Computed values

Cu(111) (clean) vs. a-SiO$_2$ (4.1 OH nm⁻²), initial uptake of methoxo(methyl)bis(methylcyclopentadienyl)hafnium after the inhibitor acetic acid (100 Pa; a full layer wherever it stays), precursor pressure of 10 Pa; transition-state theory on r²SCAN+rVV10 (no better than guessing on published processes) (remark: this method missed its lab check on sticking probabilities; first steps on ideal surfaces, not a film's selectivity; one patch of a glass that a learned potential made; the limits are for a further step that takes 1 s or no time; the reference surface relaxed to a lower form; the slab has a lower form; this approach missed its lab check on selectivity; uptake on Cu(111) is rough; uptake on SiO2 may be too low); lower limit of log10 of the uptake rate on Cu(111) over that on SiO2 (150 °C) -16.1; lower limit of log10 of the uptake rate on Cu(111) over that on SiO2 (250 °C) -13.0; upper limit of log10 of the uptake rate on Cu(111) over that on SiO2 (150 °C) -12.9; upper limit of log10 of the uptake rate on Cu(111) over that on SiO2 (250 °C) -10.4